r2SCAN+rVV10 predicts that hexafluorobutadiene adsorbed on amorphous HfO2 with 6.7 OH per nm² (molecularly adsorbed at 0.84 per nm²) (remark: one small patch, and a learned potential made the glass) has a shortest bond from adsorbate F to surface Hf of 2.86 Å and a shortest H···F hydrogen-bond distance (surface O-H donor) of 1.98 Å.